RPBE run on TiB in Pnma (remark: not checked against measurements) finished: G/A (ballistic) across (111) = 0.839 ×10¹⁵ S/m², orientation-averaged ballistic conductance per unit area = 0.705 ×10¹⁵ S/m²
PBEsol run on wurtzite Al0.75Sc0.25N with P on 8.33% of the anion sites, stress-free, one quasi-random Al36Sc12P4N44 cell, single domain (remark: not checked against measurements) finished: C11 = 291 GPa, C12 = 146 GPa, C13 = 110 GPa, C33 = 223 GPa, C44 = 90 GPa
harmonic transition-state theory on optB88-vdW//rev-vdW-DF2 run on reaction CoO(Cp)* → CoO* + (Cp)* on Co(0001) (remark: the same calculation in rev-vdW-DF2 missed its lab check on barriers; the saddle has no imaginary mode on a rigid slab; the barrier may be far too high, as the path may not begin at the reactant's lowest pose) finished: base-10 logarithm of the forward reaction rate constant in s⁻¹ at 200 °C = 4.4, base-10 logarithm of the forward reaction rate constant in s⁻¹ at 300 °C = 5.9, base-10 logarithm of the forward reaction rate constant in s⁻¹ at 400 °C = 7.0, log10 of the reverse rate coefficient in s⁻¹ per surface site at 300 °C, for unit coverages of the reacting species = 9.6
r2SCAN+rVV10 run on bare tungsten(110), reaction C6H6N* + NH3 → aniline + NH2* at a full inhibitor layer of aniline (bound by aniline → C6H6N* + ½ H2; 2.0 per nm²), cell footprint 1.48 nm² (remark: the reference surface relaxed to a lower form) finished: dTS(H–N) of the bond formed in the reaction = 1.22 Å, dTS(N–H) of the bond cleaved in the reaction = 1.32 Å, shorter of the two scissile nitrogen–tungsten bond distances at the transition state = 2.20 Å, longer of the two scissile N–W bond lengths in the TS geometry = 3.45 Å, C-W interatomic distance at the TS geometry (min. of 11 bonds broken in the reaction) = 2.18 Å, longest of the 11 scissile C–W bond lengths in the TS geometry = 3.45 Å
PBE0-D3(BJ)//ωB97X-D3(BJ) run on the gas-phase dissociative electron attachment e⁻ + CF3SH → CF3 + SH⁻, parent molecule: trifluoromethanethiol (remark: not checked against measurements) finished: thermochemical threshold Eth(0 K) = 0.98 eV
ωB97X-D3(BJ) run on gas-phase oxidative addition Ru(PhEt) + SiH4 → RuH(PhEt)(SiH3), PhEt: ethylbenzene finished: Si···H separation in the product after cleavage of this bond = 2.27 Å, Mayer bond order of the broken Si-H bond in the product = 0.14, d(Ru–Si) of the new bond in the product = 2.34 Å, Mayer bond index for the Ru-Si bond formed in the product = 0.94, d(Ru–H) of the new bond in the product = 1.61 Å, Mayer bond index for the Ru-H bond formed in the product = 0.80
HSE06 on r2SCAN geometries run on AlN in P63mc, Ge_N at the (11-20) prismatic stacking fault, displacement vector 1/2[1-101], charge state -1 (remark: not checked against measurements) finished: ΔE_seg (site adjacent to the fault plane, nearest position, negative = segregation favored) = -1.236 eV
r2SCAN+rVV10//rev-vdW-DF2 run on C2H2 bound to the (001) face of β-Mo2N terminated by both molybdenum and nitrogen (remark: the same calculation in rev-vdW-DF2 missed its lab check) finished: surface binding energy of the adsorbate, Eb (negative if bound) = -2.93 eV, energy of formation from CH4(g) and H2(g) = 1.98 eV